{"compound": "(110)-oriented tetragonal NdFe4B4 surface", "space_group": "P42/n", "method": "DFT (r2SCAN)", "WF [eV]": 2.5}
{"compound": "LaAu3In4", "space_group": "P4/mmm", "system": "(101) surface", "method": "DFT (r2SCAN)", "WF [eV]": 3.7}
{"compound": "(110)-oriented tetragonal MnAl3 surface", "space_group": "I4/mmm", "method": "DFT (r2SCAN)", "WF [eV]": 4.3}
{"compound": "(331)-oriented cubic Ta2WOs surface", "space_group": "Fm-3m", "method": "DFT (r2SCAN)", "WF [eV]": 4.5}